87R-silicon carbide, +1.6% equibiaxial strain in (0001) by HSE06 hybrid DFT => strain normal to the (0001) plane -0.309 %
Mo15 Se19 Sn2 (space group R3̄c), -1% equibiaxial strain in (0001) by r2SCAN meta-GGA => strain normal to the (0001) plane 1.093 %
ordered Hf₀.₅Zr₀.₅SeTe (space group P3̄m1), +0.5% equibiaxial strain in (0001) by r2SCAN+D3(BJ) => strain normal to the (0001) plane -0.276 %
Br6 Mg1 V1 (space group R3̄), +1.5% equibiaxial strain in (0001) by r2SCAN meta-GGA => strain normal to the (0001) plane -0.889 %
Hf2Sn3Te10 (space group P-3m1), -2% biaxial strain in the (0001) plane by r2SCAN+D3(BJ) => strain normal to the (0001) plane 1.296 %
Sc4Se3Te3 (space group R-3m), -1.5% biaxial strain in the (0001) plane by HSE06+D3 => strain normal to the (0001) plane 0.774 %
Hf2 S6 V1 (space group R3̄), -3% equibiaxial strain in (0001) by rev-vdW-DF2 => strain normal to the (0001) plane 1.512 %
D019 MoCo₃, +0.5% equibiaxial strain in (0001) by DFT (PBEsol) => strain normal to the (0001) plane -0.304 %